Computed values

Mo growth on Mo(321) by thermal ALD, half-cycle A: Mo(C₆H₆)₂, half-cycle B: H₂O, doses: 10 Pa for 2 s then 100 Pa for 10 s, with 5 s purges
functional: a mean-field microkinetic model on rev-vdW-DF2 (worse than guessing on published processes)
remark: this model missed its lab check; every site acts as a step edge in the model; the precursor already loosens a ligand as it lands; the model has no sink for the precursor's carbon, so any that stays limits growth; saturation is unsure, as dense layers rebuild the surface; self-limited growth, with solid Mo2C favoured
net GPC (Mo, 300 °C): 0.76 atoms/nm²